Computed values

## hydroxylated monoclinic ZrO2(-111), with 4.5 bridging OH per nm², carrying the product of O-H* + RuCp2 → O-Ru(C5H5)* + CpH, H2 adsorbed, 1.33 nm² cell, gas at 10 Pa
transition-state theory on r2SCAN+rVV10 results
remark: not checked against measurements; the precursor's own reaction is doubtful
common logarithm of the fraction of sites occupied by the intact molecule at equilibrium at 250 °C, disregarding reactions: -8.5

## Sn(NMe2)4 adsorbed on bare CoSi2(111), ending in a Si-Co-Si trilayer, coverage 0.91 per nm², intact
r2SCAN+rVV10 results
remark: partly dissociated, with a bond stretched by over 18%; at best metastable, as a reacted form is lower in r2SCAN+rVV10
Bader charge on the adsorbate (net, positive for electron loss): -1.20 e
ΔΦ_ads: -1.93 eV

## CC(C)O* dissociation into CCO* and C* on Mo(110)
harmonic transition-state theory on RPBE//rev-vdW-DF2 results
log10 k_f(200 °C) in s⁻¹: 9.8
log10 k_f(300 °C) in s⁻¹: 10.6
log10 k_f(400 °C) in s⁻¹: 11.2
log10(k_rev/s⁻¹) at 300 °C, per site at unit coverages: 3.0

## decomposition of surface-bound CH3CHCH2 to surface-bound CH3CHCH and hydrogen adatom on Ni(111)
rev-vdW-DF2 results
remark: not checked against measurements
reaction energy with each species adsorbed separately: -0.04 eV

## the aqueous cleavage of the Ge-H bond of Ge(GeH3)2(SiH3)-H (a cluster model of SiGe) by HF2⁻, 3 further explicit waters, etchant at 1 mol/L, direct path with no adduct
B3LYP-D4/C-PCM results
remark: this method missed its lab check; ωB97M-V's barriers for Ge and SiGe are far above those from measured etch rates
free energy difference at 25 °C between the two points that fix the ωB97M-V barrier (upper minus lower): 139.1 kJ/mol

## bixbyite indium sesquioxide, Cu_In defect, 6-fold O-coordinated In site, mean distance 2.18 Å, total magnetic moment 2 μB for q = 0 and 1 μB for q = -1, metastable configuration for q = -1
DD-r2SCAN results
remark: the host also self-traps holes; such values missed their lab check
classical (Franck-Condon) emission energy for radiative hole capture at charge -1: 1.24 eV
vertical absorption energy for exciting a valence band electron to the defect at charge 0: 3.23 eV

## bare GaN(10-10), etch step (*Cl)2(*N)GaCl → the surface without it + GaCl3(g) (GaCl3 leaving; once the site has reacted with 3 Cl2), 0.99 nm² cell
r2SCAN+rVV10 results
remark: it's only for a move to another site; the saddle may be that of another motion; charges from the smooth valence density
Bader charge of the reacting N atom at the transition state: -1.01 e

## nickel monoaluminide in Pm-3m, suspended (110)-oriented film, 1.82 nm in thickness,, 9 layers of atoms, upper face decorated with ordered nitrogen adatoms (8.6 nm⁻²), J ∥ [001], T = 300 K
RPBE on rescaled r2SCAN geometries results
remark: not checked against measurements
G_ball/W (ΔE_F = -0.2 eV): 19.4 G₀/nm
G_ball/W (ΔE_F = -0.1 eV): 18.4 G₀/nm
G_ball/W (ΔE_F = +0.1 eV): 17.9 G₀/nm
G_ball/W (ΔE_F = +0.2 eV): 17.8 G₀/nm

## gas-phase reaction [GaMe]2 → 2 GaMe
a collision-limit estimate on CCSD(T)//PBE0-D3(BJ) results
remark: not checked against measurements; at the collision or kT/h limit
log₁₀ of the upper-bound high-pressure-limit rate coefficient in s⁻¹ at 200 °C: 13.0
log₁₀ of the upper-bound high-pressure-limit rate coefficient in s⁻¹ at 300 °C: 13.1
log₁₀ of the upper-bound high-pressure-limit rate coefficient in s⁻¹ at 400 °C: 13.1

## L12 Mg3In in Pm-3m
TASK results
remark: not checked against measurements
spin-summed Fermi surface area: 27.3 Å⁻²
⟨v_F⟩: 11.5 ×10⁵ m/s
DOS at E_F: 0.352 states/(eV atom)

## amorphous In-Ga-Zn-O (In:Ga:Zn = 1:3:6), O atom (bonded to 1 Ga and 3 Zn at 1.86 to 2.27 Å), no defects, quench #2
HSE06 on r2SCAN geometries results
remark: such values missed their lab check; a learned potential made the glass
C_Q(¹⁷O): 2.57 MHz

## CH2NHC/Ru(10-11)
RPBE//rev-vdW-DF2 results
remark: the same calculation in rev-vdW-DF2 missed its lab check
formation energy (gas-phase references: CH4, NH3, H2): 2.87 eV